{"compound": "Mg5Al9", "space_group": "R-3m", "method": "PBEsol", "near-Fermi-level density of states (DOS, window half-width ≈ 0.4 eV) [states/eV per atom]": 0.416}
{"compound": "B2Ca3Ni7", "space_group": "C2/m", "method": "HSE06", "near-Fermi-level density of states (DOS, window half-width ≈ 0.4 eV) [states/eV per atom]": 0.219}
{"compound": "As2GeTe4", "space_group": "R-3m", "system": "isolated sheet, 2 layers thick", "method": "HISS", "theoretical lowest direct bandgap [eV]": 0.814, "harmonic average of the effective mass of holes over crystal directions [mₑ]": 0.218}
{"compound": "K6MnTe4", "space_group": "P63mc", "method": "PBE0", "theoretical largest Eg near the Fermi energy [eV]": 3.018, "theoretical energy separation between the highest filled and lowest empty states [eV]": 3.018, "highest spin moment of any atom [μ_B]": 4.612}
{"compound": "Co6FeGa3", "space_group": "P21/m", "method": "vdW-DF-cx", "near-Fermi-level density of states (DOS, window half-width ≈ 0.4 eV) [states/eV per atom]": 0.894, "spin polarization near EF [%]": -43.42, "highest spin moment of any atom [μ_B]": 2.717}
{"compound": "AlCoLa", "space_group": "Pbcm", "system": "(100) surface plane, 16.7 Å thick film", "method": "PBEsol", "work function φ [eV]": 2.39}
{"compound": "AlBN2", "space_group": "P-4m2", "system": "neutral v_{B}, 32-atom supercell, elemental reference states", "method": "r2SCAN", "remark": "doubtful: the cell, or its vacuum, may be too small for this result", "ΔEf [eV]": 6.66}
{"compound": "ThFe2Ge2", "space_group": "I4/mmm", "method": "HSE06", "theoretical electronic band gap [eV]": 0.00}
{"compound": "Fe7W6 μ phase", "system": "(10-11) surface plane, 4.0 Å thick film", "method": "PBEsol+SOC", "net magnetic moment μ [μB per atom]": 0.98}
{"compound": "B4RuW", "space_group": "P-6m2", "method": "r2SCAN", "theoretical electronic band gap [eV]": 0.00}
{"compound": "CuGaHg2Se4", "space_group": "I-42m", "system": "Sb_{Hg}, sublattice concentration 1/8", "method": "HSE06", "theoretical largest Eg near the Fermi energy [eV]": 0.630, "theoretical energy separation between the highest filled and lowest empty states [eV]": 0.000}
{"compound": "CuNbPt", "space_group": "P-6m2", "system": "(11-20) surface plane, 6.5 Å thick film", "method": "r2SCAN", "near-Fermi-level density of states (DOS, window half-width ≈ 0.2 eV) [states/eV per atom]": 0.755}
{"compound": "Mo6Cr7", "space_group": "R-3m", "system": "(10-11) surface, 8.2 Å film", "method": "HISS", "theoretical electronic band gap [eV]": 0.00}
{"compound": "MoPt3", "space_group": "P63/mmc", "method": "PBEsol", "near-Fermi-level density of states (DOS, window half-width ≈ 0.4 eV) [states/eV per atom]": 0.810, "arithmetic mean of the Voigt and Reuss shear moduli [GPa]": 113.1, "Hill Young's modulus EH [GPa]": 301.1, "C11 [GPa]": 473.9, "C12 [GPa]": 227.1, "C13 [GPa]": 194.4}
{"compound": "Bi2F12Zn", "system": "neutral v_{Bi} in a sheet, 30-atom supercell, elemental reference states", "method": "r2SCAN", "remark": "doubtful: it includes the strain energy of another functional's geometry", "ΔEf [eV]": 13.08}
{"compound": "RuVW", "space_group": "P4/nmm", "system": "(100) surface plane, 4.5 Å thick film", "method": "LDA+SOC", "work function φ [eV]": 4.29}